Computed values

r2SCAN+rVV10 predicts that the (021) surface of LiMg2AlO4 (Cmmm) has an ionization energy of 5.79 eV.